HSE06 gives the (110) face of cubic rubidium hexafluorotitanate (Fm-3m, No. 225) (terminated by 2 F, with Rb<sub>2</sub>TiF<sub>2</sub> beneath, from the bulk band edges) an ionization energy of 10.34 eV. r2SCAN gives the (001) face of monoclinic palladium(II) disulfate (P2<sub>1</sub>/c, No. 14) (terminated by O (out of SO<sub>3</sub>), with SO<sub>2</sub> (out of SO<sub>3</sub>) and O beneath, from the bulk band edges) an ionization energy of 8.07 eV.